InSc₂ (P6₃/mmc) by DFT-r2SCAN → logarithmic volume derivative of the magnetic moment 0.23, bulk modulus (K) 70.5 GPa
GaCa₂Sr (Cmcm) by DFT-r2SCAN → logarithmic volume derivative of the magnetic moment -0.83, bulk modulus (K) 22.1 GPa